Simulation summary

| crystal | space group | case | method | remark | result |
|---|---|---|---|---|---|
| Zn2SnO4 (zinc orthostannate) | P4122 | Cr interstitial defect | r²SCAN | this charge state isn't settled | d_NN(Cr–O) at q = +5 1.63 angstrom; d_NN(Cr–O) at q = +4 1.73 angstrom; d_NN(Cr–O) at q = +3 1.90 angstrom |
| YAG (Y3Al5O12) | Ia-3d | interstitial Cr | HSE | - | d_NN(Cr–O) at q = +4 1.74 angstrom; d_NN(Cr–O) at q = +3 1.81 angstrom; d_NN(Cr–O) at q = +2 1.88 angstrom; d_NN(Cr–O) at q = +1 1.91 angstrom |
| ordered PbZr0.5Ti0.5O3 | R3m | Cr interstitial defect | DD-RSH-CAM | - | d_NN(Cr–O) at q = +1 1.98 angstrom; d_NN(Cr–O) at q = 0 1.99 angstrom |